{"compound": "amorphous In-Zn oxide (In:Zn = 5:1)", "system": "In atom (bonded to 6 O at 2.10 to 2.23 Å), defect-free, quenched sample 4", "method": "r2SCAN with semicore states", "remark": "such values missed their lab check, which had only other elements; a learned potential made the glass; the sign means little, as η is near 1", "¹¹⁵In NQCC (C_Q) [MHz]": -107}
{"compound": "amorphous mixed oxide of indium, gallium and zinc in the atomic proportions 3:1:1", "system": "In atom (with a share of the trapped electrons; neighbours O at 2.13, 2.19, 2.19 and 2.22 Å; nearest metal In at 3.01 Å; 1.68 Å from the defect) at an O vacancy (charge 0; the missing O was bonded to 3 In; nearest metals In at 1.7 Å, In at 1.9 Å, In at 2.0 Å, In at 3.6 Å and Zn at 3.7 Å)", "method": "DFT-r2SCAN", "remark": "such values missed their lab check, which had only other elements; a learned potential made the glass", "¹¹⁵In NQCC (C_Q) [MHz]": -173, "quadrupolar asymmetry parameter ηQ": 0.27}
{"compound": "amorphous mixed oxide of indium, gallium and zinc in the atomic proportions 3:1:2", "system": "In atom (bonded to 5 O and 1 H; to 6 O without the defect; 1.88 Å from the defect) at an O vacancy holding two H (charge 0; as two H on metals; the missing O was bonded to 1 In and 2 Zn; nearest metals Zn at 2.0 Å, In at 2.0 Å, Zn at 2.3 Å, In at 3.2 Å and Ga at 3.5 Å)", "method": "HSE06 on r2SCAN geometries", "remark": "such values missed their lab check, which had only other elements; a learned potential made the glass", "¹¹⁵In NQCC (C_Q) [MHz]": -213}
{"compound": "amorphous In-Zn-O with In:Zn = 2:1", "system": "In atom (bonded to 6 O; to 4 O without the defect; 3.90 Å from the defect) at an O vacancy (charge +2; the missing O was bonded to 3 In; nearest metals In at 2.0 Å, In at 2.5 Å, In at 3.4 Å, In at 3.5 Å and In at 3.7 Å)", "method": "HSE06 on r2SCAN geometries", "remark": "such values missed their lab check, which had only other elements; a learned potential made the glass", "¹¹⁵In NQCC (C_Q) [MHz]": 267}
{"compound": "amorphous In-Ga oxide (In:Ga = 3:1)", "system": "In atom (neighbours O at 2.05, 2.08, 2.11, 2.13 and 2.33 Å; nearest metal Ga at 2.99 Å; 3.94 Å from the defect) at interstitial H (charge +1; as a hydroxyl; nearest metals In at 2.4 Å, In at 2.6 Å, In at 2.6 Å, In at 2.8 Å and In at 2.9 Å)", "method": "HSE06 on r2SCAN geometries", "remark": "such values missed their lab check, which had only other elements; a learned potential made the glass", "¹¹⁵In NQCC (C_Q) [MHz]": 214, "quadrupolar asymmetry parameter ηQ": 0.53}
{"compound": "amorphous mixed oxide of indium, gallium and zinc in the atomic proportions 1:2:1", "system": "In atom (bonded to 6 O; 2.74 Å from the defect) at interstitial H (charge -1; as a hydroxyl; nearest metals In at 2.5 Å, Zn at 2.6 Å, In at 2.7 Å, In at 2.7 Å and Zn at 2.8 Å)", "method": "HSE06 on r2SCAN geometries", "remark": "such values missed their lab check, which had only other elements; a learned potential made the glass; it may ionize in a larger cell; metals trap two of the electrons, and in HSE06 such forms are almost never as stable as charge +1; includes a lasting rearrangement of the glass", "¹¹⁵In NQCC (C_Q) [MHz]": 97}
{"compound": "amorphous In-Zn-O with In:Zn = 1:2", "system": "In atom (bonded to 6 O; 3.81 Å from the defect) at an O vacancy holding two H (charge 0; as two H on metals; the missing O was bonded to 2 In and 2 Zn; nearest metals Zn at 1.9 Å, In at 2.4 Å, Zn at 2.6 Å, In at 2.8 Å and Zn at 3.0 Å)", "method": "LAK on r2SCAN geometries", "remark": "such values missed their lab check, which had only other elements; a learned potential made the glass; the sign means little, as η is near 1", "¹¹⁵In NQCC (C_Q) [MHz]": -181}
{"compound": "amorphous In-Ga-Zn oxide (In:Ga:Zn = 1:3:6)", "system": "In atom (bonded to 6 O; 2.98 Å from the defect) at interstitial H (charge -1; as a hydroxyl; nearest metals Ga at 2.5 Å, Zn at 2.5 Å, In at 3.0 Å, In at 3.0 Å and Ga at 3.0 Å)", "method": "LAK on r2SCAN geometries", "remark": "such values missed their lab check, which had only other elements; a learned potential made the glass; it may ionize in a larger cell; metals trap two of the electrons, and in HSE06 such forms are almost never as stable as charge +1", "¹¹⁵In NQCC (C_Q) [MHz]": 153}
{"compound": "amorphous In-Ga-O with In:Ga = 1:2", "system": "In atom (with a share of the trapped electrons; neighbours O at 2.09, 2.13, 2.15, 2.59 and 2.64 Å; nearest metal Ga at 2.57 Å; 3.07 Å from the defect) at an O vacancy holding one H (charge -1; as H on metal; the missing O was bonded to 1 In and 3 Ga; nearest metals Ga at 1.4 Å, Ga at 2.0 Å, Ga at 2.3 Å, In at 3.1 Å and Ga at 3.3 Å)", "method": "HSE06 on r2SCAN geometries", "remark": "such values missed their lab check, which had only other elements; a learned potential made the glass; metals trap two of the electrons, and in HSE06 such forms are almost never as stable as charge +1", "¹¹⁵In NQCC (C_Q) [MHz]": 399, "quadrupolar asymmetry parameter ηQ": 0.56}
{"compound": "amorphous mixed oxide of indium, gallium and zinc in the atomic proportions 2:3:1", "system": "In atom (bonded to 6 O; 3.66 Å from the defect) at an O vacancy holding two H (charge +2; as one H on metal and a hydroxyl; the missing O was bonded to 1 In, 2 Ga and 1 Zn; nearest metals Ga at 1.8 Å, Ga at 2.3 Å, In at 2.4 Å, Zn at 2.8 Å and Ga at 3.4 Å)", "method": "DFT-r2SCAN", "remark": "such values missed their lab check, which had only other elements; a learned potential made the glass", "¹¹⁵In NQCC (C_Q) [MHz]": -292, "quadrupolar asymmetry parameter ηQ": 0.25}
{"compound": "amorphous In-Ga-O with In:Ga = 2:1", "system": "In atom (bonded to 6 O; 3.72 Å from the defect) at an O vacancy (charge +2; the missing O was bonded to 3 In and 1 Ga; nearest metals In at 2.4 Å, Ga at 2.5 Å, In at 2.5 Å, In at 2.6 Å and Ga at 3.3 Å)", "method": "HSE06 on r2SCAN geometries", "remark": "such values missed their lab check, which had only other elements; a learned potential made the glass; includes a lasting rearrangement of the glass", "¹¹⁵In NQCC (C_Q) [MHz]": 281}
{"compound": "amorphous In-Ga-Zn oxide (In:Ga:Zn = 3:2:1)", "system": "In atom (bonded to 6 O; 2.86 Å from the defect) at interstitial H (charge -1; as a hydroxyl; nearest metals Ga at 2.3 Å, In at 2.3 Å, In at 2.6 Å, In at 2.9 Å and Ga at 2.9 Å)", "method": "DFT-r2SCAN", "remark": "such values missed their lab check, which had only other elements; a learned potential made the glass; it may ionize in a larger cell; metals trap two of the electrons, and in HSE06 such forms are almost never as stable as charge +1", "¹¹⁵In NQCC (C_Q) [MHz]": 215, "quadrupolar asymmetry parameter ηQ": 0.39}
{"compound": "amorphous mixed oxide of indium, gallium and zinc in the atomic proportions 4:2:3", "system": "In atom (bonded to 5 O; to 6 O without the defect; 2.40 Å from the defect) at an O vacancy (charge 0; the missing O was bonded to 1 In, 1 Ga and 2 Zn; nearest metals Ga at 1.5 Å, Zn at 1.7 Å, Zn at 2.1 Å, In at 2.4 Å and Zn at 3.4 Å)", "method": "LAK on r2SCAN geometries", "remark": "such values missed their lab check, which had only other elements; a learned potential made the glass", "¹¹⁵In NQCC (C_Q) [MHz]": 264}
{"compound": "amorphous mixed oxide of indium, gallium and zinc in the atomic proportions 5:1:3", "system": "In atom (bonded to 5 O at 2.08 to 2.28 Å), defect-free, quenched sample 5", "method": "LAK on r2SCAN geometries", "remark": "such values missed their lab check, which had only other elements; a learned potential made the glass; the sign means little, as η is near 1", "¹¹⁵In NQCC (C_Q) [MHz]": -124}
{"compound": "amorphous In-Zn oxide (In:Zn = 1:5)", "system": "In atom (bonded to 5 O; 2.87 Å from the defect) at an O vacancy (charge 0; the missing O was bonded to 2 In and 2 Zn; nearest metals In at 1.7 Å, Zn at 1.9 Å, Zn at 2.1 Å, In at 2.9 Å and Zn at 3.2 Å)", "method": "HSE06 on r2SCAN geometries", "remark": "such values missed their lab check, which had only other elements; a learned potential made the glass; it may ionize in a larger cell", "¹¹⁵In NQCC (C_Q) [MHz]": 256}
{"compound": "amorphous In-Ga-Zn oxide (In:Ga:Zn = 5:1:6)", "system": "In atom (bonded to 6 O at 2.10 to 2.27 Å), defect-free, quenched sample 6", "method": "LAK on r2SCAN geometries", "remark": "such values missed their lab check, which had only other elements; a learned potential made the glass", "¹¹⁵In NQCC (C_Q) [MHz]": -63}
{"compound": "amorphous In-Ga-Zn oxide (In:Ga:Zn = 2:1:2)", "system": "In atom (bonded to 4 O; 2.78 Å from the defect) at interstitial H (charge -1; as H on metal; nearest metals Zn at 1.6 Å, Ga at 1.8 Å, In at 2.8 Å, In at 3.1 Å and In at 3.3 Å)", "method": "DFT-r2SCAN", "remark": "such values missed their lab check, which had only other elements; a learned potential made the glass; usually not the lowest form at this charge", "¹¹⁵In NQCC (C_Q) [MHz]": 186, "quadrupolar asymmetry parameter ηQ": 0.53}
{"compound": "amorphous In-Ga oxide (In:Ga = 1:1)", "system": "In atom (with a share of the trapped electrons; neighbours O at 2.09, 2.22, 2.24 and 2.27 Å; nearest metal Ga at 2.66 Å; 2.82 Å from the defect) at an O vacancy holding one H (charge -1; as H on metal; the missing O was bonded to 1 In and 2 Ga; nearest metals Ga at 2.0 Å, Ga at 2.2 Å, In at 2.3 Å, In at 2.8 Å and In at 3.5 Å)", "method": "HSE06 on r2SCAN geometries", "remark": "such values missed their lab check, which had only other elements; a learned potential made the glass; metals trap two of the electrons, and in HSE06 such forms are almost never as stable as charge +1; includes a lasting rearrangement of the glass", "¹¹⁵In NQCC (C_Q) [MHz]": -227, "quadrupolar asymmetry parameter ηQ": 0.26}
{"compound": "amorphous In-Ga-Zn oxide (In:Ga:Zn = 2:1:3)", "system": "In atom (with a share of the trapped electrons; neighbours O at 2.16, 2.20, 2.25 and 2.29 Å; nearest metal Ga at 2.70 Å; 5.56 Å from the defect) at an O vacancy holding one H (charge -1; as H on metal; the missing O was bonded to 2 In, 1 Ga and 1 Zn; nearest metals In at 2.0 Å, In at 2.2 Å, Zn at 2.5 Å, Ga at 3.0 Å and Zn at 3.1 Å)", "method": "DFT-r2SCAN", "remark": "such values missed their lab check, which had only other elements; a learned potential made the glass; metals trap two of the electrons, and in HSE06 such forms are almost never as stable as charge +1; the sign means little, as η is near 1", "¹¹⁵In NQCC (C_Q) [MHz]": 235, "quadrupolar asymmetry parameter ηQ": 0.96}
{"compound": "amorphous In2O3", "system": "In atom (bonded to 6 O; 3.49 Å from the defect) at an O vacancy holding two H (charge 0; as two H on metals; the missing O was bonded to 3 In; nearest metals In at 2.2 Å, In at 2.3 Å, In at 2.4 Å, In at 3.2 Å and In at 3.2 Å)", "method": "HSE06 on r2SCAN geometries", "remark": "such values missed their lab check, which had only other elements; a learned potential made the glass", "¹¹⁵In NQCC (C_Q) [MHz]": 96}
{"compound": "amorphous mixed oxide of indium, gallium and zinc in the atomic proportions 1:1:4", "system": "In atom (bonded to 6 O; 3.94 Å from the defect) at interstitial H (charge -1; as H on metal; nearest metals Zn at 1.8 Å, Ga at 1.8 Å, Zn at 2.2 Å, Zn at 2.5 Å and Zn at 2.7 Å)", "method": "HSE06 on r2SCAN geometries", "remark": "such values missed their lab check, which had only other elements; a learned potential made the glass; usually not the lowest form at this charge", "¹¹⁵In NQCC (C_Q) [MHz]": -184}
{"compound": "amorphous In-Zn-O with In:Zn = 1:1", "system": "In atom (bonded to 6 O and 1 H; to 6 O without the defect; 2.04 Å from the defect) at interstitial H (charge -1; as H on metal; nearest metals Zn at 1.6 Å, In at 2.0 Å, In at 2.7 Å, Zn at 2.7 Å and Zn at 2.8 Å)", "method": "HSE06 on r2SCAN geometries", "remark": "such values missed their lab check, which had only other elements; a learned potential made the glass; usually not the lowest form at this charge; includes a lasting rearrangement of the glass", "¹¹⁵In NQCC (C_Q) [MHz]": -117}
{"compound": "amorphous In-Ga-Zn oxide (In:Ga:Zn = 4:1:1)", "system": "In atom (with a share of the trapped electrons; neighbours O at 2.10, 2.13 and 2.14 Å; nearest metal In at 2.74 Å; 3.69 Å from the defect) at interstitial H (charge -1; as a hydroxyl; nearest metals Zn at 2.5 Å, In at 2.5 Å, In at 2.7 Å, In at 2.8 Å and In at 3.0 Å)", "method": "HSE06 on r2SCAN geometries", "remark": "such values missed their lab check, which had only other elements; a learned potential made the glass; metals trap two of the electrons, and in HSE06 such forms are almost never as stable as charge +1; includes a lasting rearrangement of the glass", "¹¹⁵In NQCC (C_Q) [MHz]": -326, "quadrupolar asymmetry parameter ηQ": 0.72}
{"compound": "amorphous In-Zn-O with In:Zn = 1:3", "system": "In atom (bonded to 5 O at 2.11 to 2.19 Å), defect-free, quenched sample 6", "method": "LAK on r2SCAN geometries", "remark": "such values missed their lab check, which had only other elements; a learned potential made the glass", "¹¹⁵In NQCC (C_Q) [MHz]": 225}